Calculated properties

compound & space group & case & method & remark & result \\
\hline
La₂Ag₂NiO₄ & P4/mmm & - & r2SCAN & - & largest atomic moment 1.20 μB; magnetisation 0.00 T; size of the spin polarisation at Fermi level 0.00 %; lead of parallel spins over the best other order -27 meV per magnetic atom \\
Sn2GeTe3 & Cmc21 & - & HSE06 & - & calculated band gap 0.70 eV \\
Ti₃PdN & Pm3̄m & - & r2SCAN & - & root-mean-square Fermi velocity 3.83 10⁵ m/s; plasma frequency along a 3.44 eV; plasma frequency along b 3.44 eV; plasma frequency along c 3.44 eV \\
RbMnN₂ & Cmce & - & r2SCAN & - & largest atomic moment 1.00 μB; magnetisation 0.00 T; size of the spin polarisation at Fermi level 0.00 %; lead of parallel spins over the best other order -11 meV per magnetic atom \\
Y₆N₅(021) slab & C2/m & - & r2SCAN & - & surface energy 1.51 J/m2 \\
Ca₂Mg₂Cu₃Zn₁₂ & R3̄m & - & r2SCAN & - & net moment 0.00 μB/atom \\
CsFe₄Te₄ & Cmmm & - & r2SCAN & - & energy of formation -0.36 eV/atom \\
AgScV₂Te₄ & P2/m & - & r2SCAN & - & density 6.41 g/cm³; energy above competing phases 34 meV/atom; cohesive energy 3.92 eV/atom \\
AcB4 & P4/mbm & - & r2SCAN & - & root-mean-square Fermi velocity 5.57 10⁵ m/s; plasma frequency along a 2.36 eV; plasma frequency along b 2.36 eV; plasma frequency along c 3.26 eV \\
LiPdSn & P6₃/mmc & - & r2SCAN & - & net moment 0.00 μB/atom \\
Ag3Cu8AuO6 & C2/m & - & r²SCAN+U & - & shear modulus 5 GPa; Young's modulus 15 GPa \\
HgGa₂S₂(0001) slab & R3̄m & - & r²SCAN+rVV10 & - & surface energy 0.13 J/m2 \\
PdIr₃O₈ & Cmmm & - & r2SCAN & - & volume 10.7 Å³/atom \\
Cu₂AsO₄ & P1̄ & - & r²SCAN+U & - & density 5.00 g/cm³; energy above competing phases 27 meV/atom \\
Ga₄SnSb₂Te & I4̄2m & - & r²SCAN+rVV10 & - & volume 28.9 Å³/atom \\
W₃Te₄Se₂ & C2/c & temperature: 300 & r²SCAN+rVV10 & - & lattice thermal conductivity in its best direction at 300 K by the Boltzmann equation in r2SCAN 26.68 W/(m K); mean lattice thermal conductivity with one isotope of each element at 300 K by the Boltzmann equation in r2SCAN 18.96 W/(m K); share of the heat-carrying phonons' scattering that is by four-phonon collisions at 300 K by the Boltzmann equation in r2SCAN 3.0 %; free path beyond which half of the heat is carried at 300 K by the Boltzmann equation in r2SCAN 138.8 nm; lattice thermal conductivity along a at 300 K by the Boltzmann equation in r2SCAN 26.68 W/(m K); lattice thermal conductivity along b at 300 K by the Boltzmann equation in r2SCAN 26.64 W/(m K) \\
KIr₂O₄ & P2₁/m & double counting: fixed, bands: r2scan, kelvin: 600 & r²SCAN+DMFT at 600 K with a fixed double counting & with mostly assumed scattering & paramagnet's electronic thermal conductivity at 600 K by DMFT 4.5 W/(m K) \\
CsIr₅S₈ & C2/m & temperature: 600, bands: hse06, carriers: holes, doping: 19 & r²SCAN's bands fitted to HSE06's (with spin-orbit coupling) & - & band gap of the bands used, in HSE06 with spin-orbit coupling 1.64 eV \\
AlMoO3 & P-31m & - & r2SCAN & - & volume 11.7 Å³/atom \\
Sc2W3O12 & P213 & - & r2SCAN & - & net moment 0.00 μB/atom \\
ordered Ba₀.₂Ca₀.₈Se(101̄7) slab & R3̄m & - & r²SCAN+rVV10 & - & surface energy 0.62 J/m2 \\
MgNi & P4/mmm & - & r2SCAN & - & density 5.04 g/cm³; energy above competing phases 59 meV/atom; cohesive energy 3.27 eV/atom; states at Fermi level 0.36 per eV per atom \\
BiAsO₃ & P1̄ & - & r²SCAN+D4 & - & density 7.15 g/cm³; energy above competing phases 29 meV/atom \\
RbNbSe₂ & P6₃/mmc & - & r²SCAN+rVV10 & - & bulk modulus 65 GPa \\
Gd₂Te₂O₇(331) slab & Fd3̄m & - & r2SCAN & perhaps lowered by a distortion & surface energy 0.12 J/m2 \\
CuMgV₂O₇ & P2/c & - & r²SCAN+U & - & bulk modulus 84 GPa \\
ScB & R3̄m & spin-orbit: if heavy & r2SCAN & - & logarithmic mean energy of the phonons that couple in r2SCAN, with any correction for spin-orbit coupling 37.4 meV; product of λ and the phonons' mean square energy in r2SCAN, with any correction for spin-orbit coupling 658 meV² \\
Ba₄Pt₁₁In & R3m & - & r²SCAN, intrinsic part, bands filled at 300 K & - & spin Hall conductivity in r2SCAN with the spin along its own flow 446 ħ/e S/cm; spin Hall conductivity in r2SCAN 223 ħ/e S/cm \\
Pt₇I₈Br₆ & Cmce & - & r2SCAN & - & energy above competing phases 34 meV/atom \\
Sc₂SnO₄ & Pnma & - & r²SCAN with independent particles and HSE06's gap & - & Abbe number 12.3 \\
CsRbTi4V6O24 & R-3 & temperature: 300 & Boltzmann equation in r²SCAN+U & - & mean lattice thermal conductivity at 300 K by the Boltzmann equation in r2SCAN+U 1.43 W/(m K); lattice thermal conductivity in its worst direction at 300 K by the Boltzmann equation in r2SCAN+U 1.41 W/(m K); ratio of the best direction's lattice thermal conductivity to the worst's at 300 K by the Boltzmann equation in r2SCAN+U 1.06; mean width of the phonons, as a share of their frequency, in r2SCAN+U at 300 K 5.4 %; share of the lattice thermal conductivity that is tunnelling between modes in r2SCAN+U at 300 K 60 % \\
ordered MgSn₀.₅Ge₀.₅P₂ & I4̄ & - & HSE06 & - & calculated least direct gap 2.27 eV; calculated band gap with spin-orbit coupling 2.25 eV; density 3.22 g/cm³; energy above competing phases 6 meV/atom \\